| compound | case | method | remark | result |
|---|---|---|---|---|
| the aqueous half-reaction [Cu(C6H5N3)2(H2O)4]²⁺ + e⁻ ⇌ [Cu(C6H5N3)2(H2O)]⁺ + 3 H2O | ligand, in any protonation state: benzotriazole | r2SCAN-D4/SMD//B3LYP-D4 with no outer waters and a literature proton hydration energy | the same calculation in ωB97M-V/SMD missed its lab check; the method's mean absolute error on like measurements is 0.26 V | standard reduction potential vs. SHE 0.60 V |
| a single Mg adatom at a close-packed step of Al(100) | - | DFT-PBEsol | - | energy at the lower step edge relative to the terrace -0.291 eV |
| freestanding (111)-oriented HfO2 thin film 6 cation layers thick, cut from the ferroelectric orthorhombic Pca2_1 phase | polar axis c, with 1 × (OH⁻ added on the positive face and H⁺ added on the negative face), doped with 2 Al for Hf and 1 O vacancy per 45 Å² cell, dopants in the outermost cation layer at the polarization's positive face | r2SCAN+rVV10 | not checked against measurements; includes a lasting rearrangement of the host | effective coordination number averaged over Al sites 3.9; average Al–ligand distance in the first coordination shell 1.798 Å; average Bader effective charge of Al 2.48 e; Al–Al nearest-neighbour separation 2.96 Å; distance from the O vacancy to the nearest Al atom 3.28 Å; bond-vector change averaged over bonds far from the dopants 0.00 Å |
| H interstitial near the amorphous Al2O3/bixbyite In2O3(001) interface | 2.6 Å into the bixbyite In2O3 from interface 2, bonded to 1 O at charge +1, bonded to 1 Al + 1 In at charge -1 | DFT (r2SCAN) | one site in one model; not converged with the cell's size; its depth differs with its charge; the same calculation in HSE06 missed its lab check | effective correlation energy U_eff at charge state 0 -3.72 eV |